{"compound": "Y4Ni2GaGe4", "space_group": "C2/m", "method": "DFT (r2SCAN)", "electrons per atom (filled shells, Y 4d)": 2.1, "band centre from the Fermi level (filled shells, Y 4d) [eV]": -2.51, "electrons per atom (filled shells, Ni 3d)": 8.9, "band centre from the Fermi level (filled shells, Ni 3d) [eV]": -1.99, "electrons per atom (filled shells, Ga 4s)": 1.2, "band centre from the Fermi level (filled shells, Ga 4s) [eV]": -6.33}
{"compound": "BaMnS2", "space_group": "P4/nmm", "method": "r2SCAN+rVV10", "electrons per atom (filled shells, Ba 5p)": 6.0, "band centre from the valence band top (filled shells, Ba 5p) [eV]": -13.58, "electrons per atom (filled shells, Mn 3d)": 5.4, "band centre from the valence band top (filled shells, Mn 3d) [eV]": -3.08, "electrons per atom (filled shells, S 3p)": 5.2, "band centre from the valence band top (filled shells, S 3p) [eV]": -3.28}
{"compound": "Y4Pd3Ge", "space_group": "Pmm2", "method": "DFT (r2SCAN)", "electrons per atom (filled shells, Ge 4p)": 3.2, "band centre from the Fermi level (filled shells, Ge 4p) [eV]": -2.27}
{"compound": "C22H34I6N2Pd2", "space_group": "P-1", "method": "r2SCAN+rVV10", "electrons per atom (filled shells, N 2p)": 2.5, "band centre from the valence band top (filled shells, N 2p) [eV]": -6.72, "electrons per atom (filled shells, H 1s)": 0.7, "band centre from the valence band top (filled shells, H 1s) [eV]": -5.68, "electrons per atom (filled shells, Pd 4d)": 9.2, "band centre from the valence band top (filled shells, Pd 4d) [eV]": -1.78}
{"compound": "La2TeO6", "space_group": "P321", "method": "DFT (r2SCAN)", "electrons per atom (filled shells, Te 5p)": 1.2, "band centre from the valence band top (filled shells, Te 5p) [eV]": -4.79, "electrons per atom (filled shells, O 2p)": 4.9, "band centre from the valence band top (filled shells, O 2p) [eV]": -1.82}
{"compound": "Pd6AuSn", "space_group": "P4/mmm", "method": "DFT (r2SCAN)", "electrons per atom (filled shells, Pd 4d)": 9.4, "band centre from the Fermi level (filled shells, Pd 4d) [eV]": -2.49, "electrons per atom (filled shells, Au 5d)": 9.7, "band centre from the Fermi level (filled shells, Au 5d) [eV]": -4.14, "electrons per atom (filled shells, Sn 5s)": 1.3, "band centre from the Fermi level (filled shells, Sn 5s) [eV]": -8.19}
{"compound": "LaPdCuSi2", "space_group": "I-4m2", "method": "DFT (r2SCAN)", "electrons per atom (filled shells, Cu 3d)": 9.7, "band centre from the Fermi level (filled shells, Cu 3d) [eV]": -3.35, "electrons per atom (filled shells, Si 3p)": 3.0, "band centre from the Fermi level (filled shells, Si 3p) [eV]": -3.20}
{"compound": "CeNi2Al5", "space_group": "Immm", "method": "DFT (r2SCAN)", "electrons per atom (filled shells, Ce 5d)": 2.3, "band centre from the Fermi level (filled shells, Ce 5d) [eV]": -2.46, "electrons per atom (filled shells, Ce 4f)": 1.1, "band centre from the Fermi level (filled shells, Ce 4f) [eV]": -0.48, "electrons per atom (filled shells, Ni 3d)": 8.9, "band centre from the Fermi level (filled shells, Ni 3d) [eV]": -2.50}